Task: estimate the r²SCAN-D4//ωB97X-D3(BJ) result for gaseous GeF4(PH3) (name: tetrafluoro(phosphine)germanium) (remark: not checked against measurements).
Answer: IP_vert 11.22 eV, adiabatic ionization potential (cation consists of loosely bound fragments) 9.54 eV, adiabatic electron affinity (optimised anion fragmented but still loosely held together) 1.59 eV and anion VDE (anion is a weakly bound complex of fragments) 3.83 eV

Task: estimate the harmonic transition-state theory on RPBE//rev-vdW-DF2 result for the F-transfer step from adsorbed CF2 to the Ir(111) surface, CF2* → CF* + F*.
Answer: log10 of the forward rate constant in s⁻¹ at 200 °C 8.7, log10 of the forward rate constant in s⁻¹ at 300 °C 9.5, log10 of the forward rate constant in s⁻¹ at 400 °C 10.0 and log10 of the site-normalized backward rate constant in s⁻¹ at unit coverages, 300 °C 4.2